First-principles data

amorphous SiO₂ surface with an OH density of 4.1 nm⁻², reaction Ru(dmbd)(CO)3 → Ru(dmbd)(CO)2* + CO (Ru(dmbd)(CO)3 = tricarbonyl(2,3-dimethylbutadiene)ruthenium) at a full inhibitor layer of (dimethylamino)trimethylsilane (bound by SiMe3(NMe2) + H* → SiC3H9* + C2H7N; 2.8 per nm²), less one molecule per cell,, 1.45 nm² cell
functional: HSE06-D3(BJ)//r2SCAN+rVV10
remark: not checked against measurements; a spectator ligand has slipped on or left its metal; one patch of a glass that a learned potential made; the slab has a lower form
reaction energy (from the separated reactants to the separated products): 1.72 eV

F_O in orthorhombic Hf₀.₅Zr₀.₅O₂ between TiN(111) electrodes with 5.6 extra O per nm², 2.0 Å from the electrode's outer plane at interface 1, at a site bonded to 2 Hf + 3 Ti, 6.3×10¹³ per cm²
functional: LAK
remark: one site in one model; the defect moves or rebonds away from this site; not checked against measurements
formation energy at the electrode's Fermi level (against F2 molecules and O2 molecules): 1.31 eV

reaction Ru(dmpd)2(g) + 28 O3(g) → Ru(s) + 14 CO2(g) + 11 H2(g) + 28 O2(g), dmpd: 2,4-dimethylpentadienyl
functional: CCSD(T) with measured sublimation enthalpies
reaction enthalpy at 298 K: -100.25 eV

H-terminated Si(001)-2×1 (except at the reaction site), reaction GeH3C4H9(g) → GeH2C4H9* + H* (dissociative adsorption) at the two atoms of one dimer (bare Si and bare Si), 2.36 nm² cell
functional: RPBE//r2SCAN+rVV10
remark: r2SCAN+rVV10 missed its lab check on barriers
activation barrier (from the adsorbed state): 0.27 eV
transition-state energy (relative to the separated reactants): 0.32 eV
reverse barrier: 2.08 eV
overall barrier (largest rise from any state to a later one): 0.32 eV

amorphous Ga-Zn oxide (Ga:Zn = 1:5), O atom (neighbours Zn at 1.98 Å (which has 3 O), Zn at 1.99 Å (4 O), Zn at 2.01 Å (4 O), Zn at 2.07 Å (4 O); 2.41 Å from the defect) at an O vacancy holding two H (charge +1; as two H on metals; the missing O was bonded to 2 Ga and 1 Zn; nearest metals Ga at 1.7 Å, Zn at 1.8 Å, Ga at 2.9 Å, Zn at 3.5 Å and Zn at 3.5 Å)
functional: HSE06 on r2SCAN geometries
remark: a learned potential made the glass; this form is never the stable one in HSE06
isotropic ¹⁷O hyperfine coupling: -34.3 MHz
principal ¹⁷O hyperfine value (smallest in size): -11.2 MHz
principal ¹⁷O hyperfine value (middle in size): -11.6 MHz
principal ¹⁷O hyperfine value (largest in size): -80.2 MHz

amorphous 1:2:1 indium-gallium-zinc oxide, Ga atom (neighbours O at 1.87, 1.94, 2.00, 2.00 and 2.03 Å; nearest metal Ga at 2.95 Å; 1.85 Å from the defect) at an O vacancy (charge +1; the missing O was bonded to 3 Ga; nearest metals Ga at 1.8 Å, Ga at 1.9 Å, Ga at 2.1 Å, Zn at 2.7 Å and Ga at 3.6 Å)
functional: r²SCAN
remark: not checked against measurements; a learned potential made the glass; this method's Ga and In couplings were 30 to 70% too small in two measured radicals; the isotropic part lacks core polarization; this form is never the stable one in HSE06
isotropic ⁶⁹Ga hyperfine coupling: 44.8 MHz
principal ⁶⁹Ga hyperfine value (smallest in size): 32.9 MHz
principal ⁶⁹Ga hyperfine value (middle in size): 34.5 MHz
principal ⁶⁹Ga hyperfine value (largest in size): 66.9 MHz

short-circuited W(110)/Hf₀.₅Zr₀.₅O₂(001)/W(110) capacitor with a polar Pca2_1 film, 8 cation planes thick, ordered alloy, bcc W strained to fit the film, abrupt single-domain model, polarization counted from cubic fluorite, with 1/6 O removed for each outermost cation at its top interface, polarized toward the top interface
functional: PBEsol with a finer k-mesh on r2SCAN+rVV10 geometries
remark: the same calculation in HSE06 missed its lab check
electron barrier (interface that the polarization points away from): 1.38 eV
electron barrier (interface that the polarization points toward): 1.48 eV
hole barrier (interface that the polarization points away from): 2.67 eV
hole barrier (interface that the polarization points toward): 2.57 eV

the gas-phase dissociation Sn(iPr)(NMe2)2 → Sn(NMe2)2 + iPr
functional: r2SCAN-D4//ωB97X-D3(BJ)
remark: not checked against measurements
bond dissociation energy at 0 K: 0.57 eV